DFT results

crystal & symmetry & case & observed & functional & remark & result \\
\hline
HfTiO$_4$ & Cmmm, #65 & biaxially strained by +1.6% in the (001) plane & HfTiO4 (orthorhombic, Pbcn): optical gap 3.42 eV (nanostructure, nanocrystalline sputtered film, allowed indirect transition, optical transmission) & GW (G0W0 from PBE) & - & computed band-gap energy 3.7 eV \\
MnCdO$_2$ & R$\bar{3}$m, #166 & - & - & DFT (PBE) & not the ground state & net magnetic moment μ 1.2 μB/atom \\